Calculated properties

Compound	System	Functional	Remark	Result
atomic O adsorbed on Si-terminated MnP-type RhSi(011) (axes b < a < c)	-	rev-vdW-DF2	-	net Bader charge on the adsorbate -1.29 e; work function change on adsorption (one adsorbate per 1.58 nm²) 0.26 eV; highest harmonic wavenumber of the adsorbate 756 cm-1
NH<sub>3</sub>/C54-TiSi<sub>2</sub>(001) adsorption system with a bare substrate	coverage 0.64 per nm², intact	r2SCAN+rVV10	the thin slab distorts; the surface is metastable, as it has a lower form	net Bader charge on the adsorbate 0.04 e; work function change on adsorption -0.50 eV
BBB on the Al/Sc-terminated (111) surface of Al<sub>3</sub>Sc	-	rev-vdW-DF2	-	net Bader charge on the adsorbate -3.75 e; work function change on adsorption (one adsorbate per 1.16 nm²) 0.25 eV; highest harmonic wavenumber of the adsorbate 1103 cm-1
adsorbed CCHCHCCCHO on Mo(111)	-	rev-vdW-DF2	-	net Bader charge on the adsorbate -2.92 e; work function change on adsorption (one adsorbate per 1.2 nm²) -0.17 eV; highest harmonic wavenumber of the adsorbate 2993 cm-1
GaCl<sub>3</sub> adsorbed at the hydroxylated (001) surface of anatase TiO<sub>2</sub>, with a terminal OH density of 4.7 nm⁻²	coverage 0.78 per nm², intact	r2SCAN+rVV10	the real surface's reconstruction is left out	net Bader charge on the adsorbate -0.06 e; vacuum level shift on adsorption 0.62 eV
Si(CH3)(OC(CH3)(CHC(CH3)(O))) adsorbed on Ir(111)	-	rev-vdW-DF2	-	net Bader charge on the adsorbate 0.56 e; work function change on adsorption (one adsorbate per 1.03 nm²) -1.30 eV; highest harmonic wavenumber of the adsorbate 3058 cm-1
SiMe3(NMe2) adsorbed on dried amorphous SiO2, with strained, exposed Si and 1.4 free OH per nm²	coverage 0.69 per nm², intact	r2SCAN+rVV10	one small patch, and a learned potential made the glass; the surface is metastable, as it has a lower form	net Bader charge on the adsorbate 0.08 e; vacuum level shift on adsorption -1.18 eV
SiH<sub>2</sub>OC(CH<sub>3</sub>)(CHC(CH<sub>3</sub>)(O)) on the Si-termination of NiSi<sub>2</sub>(111)	-	rev-vdW-DF2	-	net Bader charge on the adsorbate -1.14 e; work function change on adsorption (one adsorbate per 1.15 nm²) -0.35 eV; highest harmonic wavenumber of the adsorbate 3060 cm-1
MeNH2 adsorbed on Ru(0001), with a full layer of H in fcc hollows	coverage 0.99 per nm², intact	r2SCAN+rVV10	-	net Bader charge on the adsorbate 0.16 e; work function change on adsorption -1.01 eV
CHCCC on Al-terminated θ-CuAl<sub>2</sub>(001)	-	rev-vdW-DF2	-	net Bader charge on the adsorbate -3.44 e; work function change on adsorption (one adsorbate per 1.46 nm²) 0.16 eV; highest harmonic wavenumber of the adsorbate 2956 cm-1
Ta((CH3)3CN)(N(CH3)2)2(NH3) adsorbed on N-terminated ε-TaN(10-11)	-	rev-vdW-DF2	-	net Bader charge on the adsorbate 0.01 e; work function change on adsorption (one adsorbate per 1.96 nm²) -1.13 eV; highest harmonic wavenumber of the adsorbate 3455 cm-1
H<sub>2</sub>O on Rh(111) with 7.9 preadsorbed O atoms per nm²	1.01 nm² cell	rev-vdW-DF2	the layer rearranges into a higher form than its reference, and a lower one may exist; the search may have missed a lower arrangement of the layer	net Bader charge on the adsorbate 0.13 e; work function change on adsorption -0.55 eV; highest harmonic wavenumber of the adsorbate 3596 cm-1
CH<sub>2</sub>NH<sub>2</sub> on Si-terminated tetragonal WSi<sub>2</sub>(112)	-	rev-vdW-DF2	-	net Bader charge on the adsorbate -0.61 e; work function change on adsorption (one adsorbate per 1.24 nm²) -0.73 eV; highest harmonic wavenumber of the adsorbate 3391 cm-1
SiPh(OMe)3 adsorbed on Si0.5Ge0.5(100)-(2×1), with one H on each dimer atom	coverage 0.41 per nm², intact	r2SCAN+rVV10	one random arrangement of the alloy	net Bader charge on the adsorbate -0.03 e; vacuum level shift on adsorption -0.17 eV
enol of pentane-2,4-dione adsorbed on the clean (110) face of RuAl	coverage 1.00 per nm², intact	r2SCAN+rVV10	-	net Bader charge on the adsorbate -1.20 e; work function change on adsorption -0.95 eV
BHOCH(CH<sub>2</sub>N(CH<sub>3</sub>)<sub>2</sub>)(CH<sub>3</sub>)(ad) on the copper (111) crystal face	-	rev-vdW-DF2	-	net Bader charge on the adsorbate -0.10 e; work function change on adsorption (one adsorbate per 0.9 nm²) -1.22 eV; highest harmonic wavenumber of the adsorbate 3034 cm-1